Calculated properties

formula	symmetry	method	result
AgTaS3	P31	HSE06 with spin-orbit coupling	energy gap Eg from the HSE06 hybrid functional with spin–orbit interaction 1.61 eV; VBM spin splitting (HSE06) 10 meV; HSE06 linear spin-splitting constant α_VBM 0.10 eV Å; relative weight of the Rashba component in the HSE06 valence-band-edge spin texture 10 %; fraction of the valence-band-edge spin texture along a single axis (HSE06) 63 %; overall proportion of VBM spin polarization along one axis from HSE06 61 %
Mg6Bi3As	R-3	HSE06 with spin-orbit coupling	energy gap Eg from the HSE06 hybrid functional with spin–orbit interaction 0.37 eV; VBM spin splitting (HSE06) 0.000 meV; HSE06 linear spin-splitting constant α_VBM 0.00 eV Å; relative weight of the Rashba component in the HSE06 valence-band-edge spin texture 0.00 %; CB-edge spin splitting Δc from HSE06 0.000 meV; coefficient of the k-linear term in the conduction-band-edge spin splitting calculated with HSE06 0.00 eV Å
KNaBaMgI6	Cc	HSE06 with spin-orbit coupling	energy gap Eg from the HSE06 hybrid functional with spin–orbit interaction 4.24 eV; VBM spin splitting (HSE06) 10 meV; HSE06 linear spin-splitting constant α_VBM 0.12 eV Å; relative weight of the Rashba component in the HSE06 valence-band-edge spin texture 35 %; fraction of the valence-band-edge spin texture along a single axis (HSE06) 53 %; overall proportion of VBM spin polarization along one axis from HSE06 53 %